DFT results

Task: estimate the mTASK result for a sheet of Mo2S2SeTe (remark: doubtful).
Answer: CBM depth below vacuum 3.4 eV

Q: What does PBEsol+DMFT give for monoclinic NaHf₂VF₁₁ [C2/m, monoclinic]?
A: The largest persistent d-electron local moment in the paramagnet is 2.967 μB and the maximum equal-time d-shell moment is 2.995 μB.

Task: estimate the MACE-MPA-0 (machine-learned potential) result for orthorhombic Co₂IrNi₃GeSi₅ [Pmm2, orthorhombic].
Answer: VRH shear modulus G 51.94 GPa, aggregate Young's modulus Y (VRH) 141.7 GPa, highest zone-center phonon frequency of the computed cell 370.2 cm-1, Hill-averaged Poisson ratio 0.364, polycrystalline longitudinal sound velocity 5.513 km s⁻¹ and polycrystalline shear wave velocity 2.549 km s⁻¹

Q: What does HISS give for the (100) surface of LaCoSb2 [P4/nmm] (10.9 Å film)?
A: The magnetic moment is 0.5 μ_B/atom.

Task: estimate the HSE06 result for a neutral V_Ge center (8-fold site) in tetragonal CaZn₄Ge₃ [P4/mmm, tetragonal] (32-atom cell) (remark: doubtful).
Answer: D(E) averaged from about 0.4 eV below to about 0.4 eV above EF 0.205 states/eV per atom

Task: estimate the r²SCAN result for the (112̄0) facet of hexagonal CsY₂TlSe₄ [P6̄m2, hexagonal] (10.3 Å film).
Answer: mean distance to the closest neighbouring atom 2.922 Å, geometric slab thickness excluding atomic radii 9.712 Å and closest atom–atom distance 2.702 Å

Q: What does vdW-DF2 give for a (110)-cut slab of Cd₂ZnSe₃ (about 8 Å thick ({21-30} on the underlying hexagonal axes), with S for the outermost Se)?
A: The CBM depth below vacuum is 4.6 eV.

Task: estimate the MS-PBEl result for orthorhombic CaMgCu [Pbcm, orthorhombic].
Answer: D(E) averaged from about 0.4 eV below to about 0.4 eV above EF 0.494 states/eV per atom

Q: What does HSE06 give for rhombohedral KAg₃ZrSe₃S [R3m, rhombohedral]?
A: The cell volume per atom is 30 Å³ per atom.

Q: What does r²SCAN give for a neutral Mo_Si center (next to 6 Co, 1 Mo and 6 Si) in rhombohedral MoCo₃Si₄ [R3, rhombohedral] (32-atom cell)?
A: The average outward displacement of the defect's nearest neighbors is 0.047 Å and the maximum host-atom displacement Δr_max is 0.224 Å.

Task: estimate the LDA result for a W_Cu center in copper molybdate-III (1 in 4) (remark: not the ground state).
Answer: D(E) averaged from about 0.4 eV below to about 0.4 eV above EF 0.287 states/eV per atom, total magnetization of the cell 0.000 μB and maximum local spin moment 0.000 μB

Task: estimate the LDA result for monoclinic CaMoSiO₅ [C2/c, monoclinic] (remark: doubtful: the moment doesn't fit the electron count, so bands are partly filled on this k-mesh).
Answer: maximum local spin moment 1.222 μB